Computed values

formula, space group, functional, cell length a [Å], b [Å], lattice parameter c [Å], "∠(a, c) of the conventional cell [degrees]"
Cs2Co3O4, "C2/c, monoclinic", PBE+U, 15.84, 6.821, 5.861, 101.0